First-principles data

r²SCAN predicts that CaLaRh2Al4 [Amm2] has an elastic modulus c11 of 133 GPa, an elastic modulus c12 of 78.3 GPa, an elastic modulus c13 of 41.4 GPa, an elastic modulus c22 of 162 GPa, an elastic modulus c23 of 43.7 GPa and an elastic modulus c33 of 82.0 GPa.
r²SCAN predicts that B-type Y2O3 has an elastic modulus c44 of 39.9 GPa, an elastic modulus c55 of 76.9 GPa, an elastic modulus c66 of 99.6 GPa, an elastic modulus c15 of 17.2 GPa, an elastic modulus c25 of 18.6 GPa and an elastic modulus c35 of -5.9 GPa.
r²SCAN predicts that ZrAg2TeO6 [R-3, no. 148] has an elastic modulus c15 of -2.7 GPa.
r²SCAN predicts that SbOCl [P21/c] has an elastic modulus c44 of 19.3 GPa, an elastic modulus c55 of 8.7 GPa, an elastic modulus c66 of 12.1 GPa, an elastic modulus c15 of 3.4 GPa, an elastic modulus c25 of -2.0 GPa and an elastic modulus c35 of -3.6 GPa.
r²SCAN gives CuCa3Si3 [C2/m, no. 12] an elastic modulus c44 of 53.6 GPa, an elastic modulus c55 of 38.1 GPa, an elastic modulus c66 of 44.2 GPa, an elastic modulus c15 of 13.4 GPa, an elastic modulus c25 of -0.3 GPa and an elastic modulus c35 of 13.4 GPa.
r²SCAN gives LaFe3Si2 [P63/mmc] an elastic modulus c11 of 225 GPa, an elastic modulus c12 of 102 GPa, an elastic modulus c13 of 52.7 GPa, an elastic modulus c33 of 178 GPa and an elastic modulus c44 of 72.2 GPa.
r²SCAN gives Pd9In2Ga [P4/mmm] an elastic modulus c11 of 184 GPa, an elastic modulus c12 of 154 GPa, an elastic modulus c13 of 157 GPa, an elastic modulus c33 of 185 GPa, an elastic modulus c44 of 70.5 GPa and an elastic modulus c66 of 67.1 GPa.
r2SCAN+U gives MgMnO2 [P21/m] an elastic modulus c11 of 310 GPa, an elastic modulus c12 of 84.5 GPa, an elastic modulus c13 of 92.1 GPa, an elastic modulus c22 of 288 GPa, an elastic modulus c23 of 100 GPa and an elastic modulus c33 of 304 GPa.
r²SCAN predicts that La6BO6N3 [Cmcm] has an elastic modulus c11 of 234 GPa, an elastic modulus c12 of 102 GPa, an elastic modulus c13 of 65.5 GPa, an elastic modulus c22 of 243 GPa, an elastic modulus c23 of 93.2 GPa and an elastic modulus c33 of 232 GPa.
r2SCAN+U predicts that Bi2NiSbO8 [Cmmm] has an elastic modulus c11 of 366 GPa, an elastic modulus c12 of 12.1 GPa, an elastic modulus c13 of 87.1 GPa, an elastic modulus c22 of 302 GPa, an elastic modulus c23 of 151 GPa and an elastic modulus c33 of 316 GPa.
r²SCAN predicts that Ni2ZrP2 [P-3m1, no. 164] has an elastic modulus c11 of 272 GPa, an elastic modulus c12 of 106 GPa, an elastic modulus c13 of 123 GPa, an elastic modulus c33 of 279 GPa, an elastic modulus c44 of 81.3 GPa and an elastic modulus c14 of 17.7 GPa.
r2SCAN+rVV10 gives PdTl2Se2 [Pbam, no. 55] an elastic modulus c44 of 18.7 GPa, an elastic modulus c55 of 7.7 GPa and an elastic modulus c66 of 10.3 GPa.